DFT results

Within GGA-PBEsol, BaAu (P63/mmc) (on the lattice of BaIr) is found to have a computed band gap E<sub>g</sub> of 0.00 eV.

Within OFR2, VInSe<sub>2</sub> (P-6m2) (+0.75% shear strain between [0001] and [1-100]) is found to have an electronic density of states near the Fermi level (within about 0.2 eV) of 0.544 states/eV per atom, a Fermi-surface average of v<sub>F</sub> of 3.472 10⁵ m/s, an energy relative to the unstrained structure of 0.059 meV atom⁻¹ and a shearing stress (τ) of 0.095 GPa.